Na₂MnSnO₄ (sodium manganese tin oxide) (P2/m, monoclinic), spins ferromagnetic
functional: r2SCAN-L
theoretical band gap: 0.0 eV

strontium orthovanadate (Sr₃V₂O₈) (C2, monoclinic), +1.6% biaxial strain in the (001) plane, other dimensions held
functional: DFT (PBEsol)
energy relative to the unstrained cell: 3.230 meV/atom
mean in-plane stress, positive in tension: 2.578 GPa

MgAgInSe2S (P1)
functional: HSE12s
theoretical band gap: 1.3 eV

SnPd₂SeS₂ (C2/m, monoclinic)
functional: DFT (PBEsol)
lowest optical phonon at the zone centre (negative if imaginary): 70.08 cm⁻¹

C6H6In2F2O4 (P-1)
functional: HSE06+D3
electron effective mass: 0.99 electron masses

CI3F3Si (C2/m)
functional: r2SCAN+D3(BJ)
theoretical band gap: 3.3 eV

Hf5W4 (I4/mmm)
functional: DFT (PBEsol)
volume: 18 Å³ per atom

RhCo₂Ni₈ intermetallic (C2/m, monoclinic), -2.4% biaxial strain in the (010) plane
functional: DFT (PBEsol)
magnetic moment: 0.8 μB per atom

CaCoPdGe₂ (calcium cobalt palladium germanide) (I-4m2, tetragonal)
functional: SCAN+rVV10
density of states within about 0.2 eV of the Fermi level: 0.458 states/eV per atom
spin polarisation near the Fermi level: 1.53 %
largest spin moment on one atom: 1.417 μB

FeCo₄Ni₂ intermetallic (R3m, rhombohedral), -1% biaxial strain in the (0001) plane
functional: DFT (PBEsol)
magnetic moment: 1.4 μB per atom

stannite Cu₂CdSiTe₄, -4.5% biaxial strain in the (100) plane
functional: TPSS
theoretical smallest direct gap: 0.425 eV

Li2SrSe2 (P-3m1)
functional: hybrid DFT (HSE06)
formation energy: -1.7 eV per atom